Calculated properties

[PET-OMat-S (machine-learned potential)] HgZnSeTe (space group P3m1, No. 156), -1.5% (11-20) biaxial strain: lowest Γ-point phonon frequency excluding acoustic modes (imaginary reported as negative) = 25.60 cm^-1
[r²SCAN+SOC] strontium scandium niobium oxide (SrSc2NbO6) (space group R32, No. 155): N(EF) = 0.494 states/eV per atom
[HSE06@PBE] CsPbBr2I (space group Amm2, No. 38): computed direct band gap = 2.100 eV
[LAK] LuScO3 (space group P3m1): me* = 1.06 m_e
[PET-OMat-S (machine-learned potential)] CdZnSeTe (space group R3m), -1.2% biaxial strain in the (10-10) plane: strain energy per atom = 2.016 meV atom⁻¹, mean in-plane normal stress in the tension-positive convention = -0.922 GPa
[DFT-PBEsol] Sr2TiNbO6 (space group P4/mmm): bulk modulus B0 = 186 GPa
[BLYP] A15 Nb3Ga: enthalpy of formation = -0.10 eV/atom
[DFT-r2SCAN] LaYO3 (space group P-3m1), -0.5% biaxial strain in the (10-10) plane (remark: without LO-TO splitting): highest-frequency Γ mode without LO–TO splitting = 554 cm^-1